Calculated properties

We ran WC on the tetragonal Au₅Zn₄Al (110) surface (space group P4/mmm) (film thickness 8.9 Å) (remark: doubtful: it includes the strain energy of another functional's geometry) and found that its specific surface energy is 1.25 J m⁻².
We ran EAM (force field) on the rhombohedral Ag₆Al (11-20) surface (space group R-3) (film thickness 3.8 Å) and found that its specific surface energy is 1.18 J m⁻².
When the hexagonal FrPbCO₃F (11-20) surface (space group P-6m2) (film thickness 13.5 Å) is calculated with DFT (PBEsol) (remark: doubtful: the cells may differ in a second way, such as a distortion that only some of them made, so their differences needn't come from the stated change), the specific surface energy is 0.22 J m⁻².
We ran hybrid DFT (HSE06) on the tetragonal InAl₈ (100) surface (space group I4/mmm) (film thickness 17.6 Å) (remark: doubtful: it includes the strain energy of another functional's geometry) and found that its specific surface energy is 0.90 J m⁻².
We ran DFT (LDA) on the monoclinic Cd₃HgS₃Se (010) surface (space group Cm) (film thickness 6.3 Å) (remark: doubtful: it includes the strain energy of another functional's geometry) and found that its specific surface energy is 0.50 J m⁻².
We ran DFT (PBEsol) on the (010) surface of IrBiP (space group P21/c) (9.4 Å film) and found that its specific surface energy is 1.22 J m⁻².
We ran DFT (r2SCAN) on the tetragonal Zr₄PdAg (101) surface (space group P4/mmm) (film thickness 12.6 Å) and found that its specific surface energy is 1.97 J m⁻².
When the hexagonal CaO (10-10) surface (space group P6₃/mmc) (film thickness 10.3 Å) is calculated with DFT (r2SCAN), the specific surface energy is 0.84 J m⁻². When CaO (Fm-3m) is measured, the mean surface energy is 1.31 J/m² (heat of solution).
We ran MEAM (force field) on the tetragonal Cr₈Co (100) surface (space group I4/mmm) (film thickness 8.4 Å) and found that its specific surface energy is 2.15 J m⁻².
When the (010) surface of Sr8MgIn2 (space group Immm) (9.6 Å film) is calculated with optB88-vdW (remark: doubtful: it includes the strain energy of another functional's geometry), the specific surface energy is 0.50 J m⁻².
We ran DFT (PBEsol) on the (100) surface of ErTiSi (space group P4/nmm) (4.0 Å film) and found that its specific surface energy is 1.51 J m⁻².
When the rhombohedral RhPt₂Al₄ (10-11) surface (space group R-3m) (film thickness 10.8 Å) is calculated with r²SCAN+SOC (remark: doubtful: it includes the strain energy of another functional's geometry), the specific surface energy is 1.84 J m⁻².
We ran hybrid DFT (HSE06) on the monoclinic Rb₃As₂ (110) surface (space group C2/c) (film thickness 12.6 Å) (remark: doubtful: it includes the strain energy of another functional's geometry) and found that its specific surface energy is 0.17 J m⁻².
We ran hybrid DFT (HSE06) on the (100) surface of Mg3ZnO4 (space group Imm2) (7.0 Å film) and found that its specific surface energy is 1.20 J m⁻².
We ran DFT (PBEsol) on the orthorhombic La₂AlSi (010) surface (space group Amm2) (film thickness 11.2 Å) and found that its specific surface energy is 1.20 J m⁻².
When the tetragonal TaSn₂ (101) surface (space group I4/mcm) (film thickness 8.6 Å) is calculated with DFT (r2SCAN), the specific surface energy is 1.07 J m⁻².
We ran r²SCAN+SOC on the orthorhombic Ba₂PtAuAl₄ (010) surface (space group Amm2) (film thickness 10.7 Å) (remark: doubtful: it includes the strain energy of another functional's geometry) and found that its specific surface energy is 1.10 J m⁻².
When the trigonal CeTi₂O₆ (11-20) surface (space group P-31m) (film thickness 5.1 Å) is calculated with MACE-MPA-0 (machine-learned potential), the specific surface energy is 0.67 J m⁻².
When the orthorhombic SrCa₂In₂Ge (010) surface (space group Cmcm) (film thickness 17.5 Å) is calculated with HISS (remark: doubtful: it includes the strain energy of another functional's geometry), the specific surface energy is 0.43 J m⁻².
When the monoclinic Ca₂Ir₂GaAl (001) surface (space group C2/c) (film thickness 4.2 Å) is calculated with MACE-MPA-0 (machine-learned potential), the specific surface energy is 0.89 J m⁻².
When the tetragonal Rb₄IrO₄ (100) surface (space group I4/m) (film thickness 12.2 Å) is calculated with DFT (r2SCAN) (remark: not the ground state), the specific surface energy is 0.51 J m⁻².
We ran hybrid DFT (HSE06) on the (10-10) surface of Ca2LaGa6 (space group P6/mmm) (19.1 Å film) (remark: doubtful: it includes the strain energy of another functional's geometry) and found that its specific surface energy is 1.22 J m⁻².
When the cubic TiRhCuSn (110) surface (space group F-43m) (film thickness 6.6 Å) is calculated with optB88-vdW (remark: doubtful: it includes the strain energy of another functional's geometry), the specific surface energy is 1.28 J m⁻².
When the hexagonal LaIrSn (10-10) surface (space group P-62m) (film thickness 19.3 Å) is calculated with hybrid DFT (HSE06) (remark: doubtful: it includes the strain energy of another functional's geometry), the specific surface energy is 1.18 J m⁻².